Simulation summary

1. trigonal Co4Pd3Ni3 (No. 156), [11-20] axis strained uniaxially by -1%: BEEF-vdW density of states within about 0.2 eV of the Fermi energy 1.150 states/eV per atom, spin polarization near E_F -70.62 %, largest single-site spin moment (m_max) 1.846 μB
2. orthorhombic Ag2ZnCl4 (No. 39): HSE06 calculated lowest direct band-gap energy E_dir 3.175 eV
3. orthorhombic CsPbBr3 (Pnma): HSE06@PBE calculated energy band gap 3.63 eV
4. MnFeCo3Ni3 (Cmmm): vdW-DF2 V/N 12.0 Å^3/atom
5. trigonal LaScH2ClI3 (No. 156): LDA effective mass of electrons 1.77 m₀
6. SnCdSSe (P2/m), on the lattice of SnGeSSe: HSE06 calculated energy band gap 0.35 eV
7. rhombohedral Bi2Te3 (R-3m), +0.8% uniaxial strain along [0001]: HSE06+D3 calculated lowest direct band-gap energy E_dir 0.874 eV, harmonic average of the effective mass of holes over crystal directions 0.189 m₀, E(ε) − E(0) 0.225 meV/atom, σ (uniaxial, tension positive) 0.217 GPa; vs lab value: unstrained Bi2Te3 (R-3m): smallest direct gap = 0.18 eV, hole mass = 0.2 m_e (300 K)
8. rhombohedral Ga7N3As4 (No. 160): r2SCAN formation energy -0.19 eV/atom
9. trigonal Mg2Pb2SSe3 (No. 156): HSE06 V/N 31.2 Å^3/atom
10. monoclinic Co5Pt2 (No. 12): BEEF-vdW magnetic moment per atom 1.33 μ_B/atom
11. cubic Ca2AlNbO6 (No. 225): PBEsol lowest zone-center optical phonon frequency (negative if imaginary) -194.1 cm⁻¹, ε_∞ (isotropic average) 4.674, directionally averaged long-wavelength refractive index 2.162, extraordinary minus ordinary refractive index 0.000
12. Ba2Sr2SnS5 (P1), P1 order with 44% unlike pairs: vdW-DF2 (remark: doubtful: it includes the strain energy of another functional's geometry) relative energy vs. Cm ordering -8.119 meV/atom
13. tetragonal Ta3Nb4Fe (No. 123), AFM, alternating (001) planes: PBEsol calculated energy band gap 0.00 eV
14. orthorhombic NiPdSe2 (No. 58): MS-B86bl V/N 16.8 Å^3/atom
15. triclinic C6H12N4O8Ge (No. 2): r²SCAN+D3(BJ) formation energy -0.36 eV/atom
16. tetragonal ZrSi5N8 (No. 82): evGW0@r²SCAN calculated energy band gap 4.95 eV
17. tetragonal Mo8Cr (No. 139): MACE-MPA-0 (machine-learned potential) (remark: without LO-TO splitting) top zone-centre optical mode 255 cm⁻¹
18. CoAu3Sn4 (P-3m1): PBEsol+DMFT maximum long-time d-shell magnetic moment in the paramagnetic phase 0.189 μB, largest instantaneous d-shell magnetic moment 1.392 μB, quasiparticle mass enhancement 1.204
19. monoclinic Li2CdSiS2Se2 (No. 5): HSE06 average distance from the Li site to its 4 nearest neighbors 2.472 Å
20. tetragonal Sc3CoIn2 (No. 123), P = 10 GPa: TASK magnetic moment per atom 0.01 μ_B/atom
21. In2N (P63mc): r2SCAN formation energy 0.20 eV/atom
22. Pd6CdSb (P4/mmm): PBEsol V/N 15.6 Å^3/atom
23. triclinic HgZn2Cd2STe4 (No. 1), ordered, space group P1, 56% unlike pairs: PBEsol harmonic average of the effective mass of holes over crystal directions 0.141 m₀, relative energy vs. C2 ordering 3.756 meV/atom
24. V2P (I4/mcm): MS-PBEl (remark: doubtful: it includes the strain energy of another functional's geometry) formation energy -0.68 eV/atom